Simulation summary

Task: estimate the r2SCAN result for an H atom (neighbours Ga at 1.69 Å (which has 4 O), Ga at 1.69 Å (3 O); nearest O at 2.52 and 2.60 Å) at an O vacancy holding one H (charge 0; as H on metal; the missing O was bonded to 3 Ga; nearest metals Ga at 1.7 Å, Ga at 2.0 Å, Ga at 2.2 Å, Ga at 3.0 Å and Ga at 3.4 Å) in amorphous Ga$_{2}$O$_{3}$ (remark: not checked against measurements; a learned potential made the glass; this form is never the stable one in HSE06).
Answer: ¹H a$_{iso}$ 119 MHz, principal hyperfine parameter A$_{ii}$ of ¹H (smallest in magnitude) 108 MHz, intermediate-magnitude principal value of the ¹H hyperfine tensor 109 MHz and largest-magnitude principal value of the ¹H hyperfine tensor 140 MHz

Q: What does HSE06 on r²SCAN geometries give for an H atom (neighbours Zn at 1.73 Å (which has 4 O), In at 1.87 Å (5 O); nearest O at 2.36 and 2.39 Å) at interstitial H (charge 0; as H on metal; nearest metals Zn at 1.7 Å, In at 1.9 Å, In at 2.8 Å, Zn at 2.9 Å and Zn at 3.0 Å) in non-crystalline In–Ga–Zn oxide with [In]:[Ga]:[Zn] = 3:1:2 (remark: a learned potential made the glass; the structure isn't a minimum in HSE06; this form is never the stable one in HSE06)?
A: The ¹H a$_{iso}$ is 505 MHz, the principal hyperfine parameter A$_{ii}$ of ¹H (smallest in magnitude) is 502 MHz, the intermediate-magnitude principal value of the ¹H hyperfine tensor is 504 MHz and the largest-magnitude principal value of the ¹H hyperfine tensor is 508 MHz.

Q: What does HSE06 on r²SCAN geometries give for an H atom (neighbours Ga at 1.68 Å (which has 4 O), In at 2.00 Å (5 O); nearest O at 2.52 and 2.54 Å; H at 2.20 Å) at an O vacancy holding two H (charge +1; as two H on metals; the missing O was bonded to 1 In and 3 Ga; nearest metals Ga at 2.1 Å, Ga at 2.3 Å, In at 2.3 Å, Ga at 2.9 Å and In at 3.6 Å) in amorphous In-Ga oxide (In:Ga = 1:5) (remark: a learned potential made the glass; the structure isn't a minimum in HSE06; this form is never the stable one in HSE06)?
A: The ¹H a$_{iso}$ is 68.9 MHz, the principal hyperfine parameter A$_{ii}$ of ¹H (smallest in magnitude) is 63.7 MHz, the intermediate-magnitude principal value of the ¹H hyperfine tensor is 66.1 MHz and the largest-magnitude principal value of the ¹H hyperfine tensor is 77.0 MHz.

Task: estimate the LAK on r²SCAN geometries result for an H that isn't a hydroxyl's at an O vacancy holding one H (charge 0; with one electron trapped on metals) in non-crystalline In-Ga oxide of metal composition In:Ga = 1:1 (remark: not checked against measurements; a learned potential made the glass; such forms are almost never the stable ones; some sites may ionize in a larger cell).
Answer: mean value of the isotropic ¹H hyperfine parameter over 5 sites 17 MHz, lowest ¹H Fermi contact hyperfine coupling among 5 sites 6 MHz, maximum ¹H Fermi contact term among 5 sites 39 MHz and 1σ dispersion in the isotropic part of the ¹H hyperfine tensor over 5 sites 12 MHz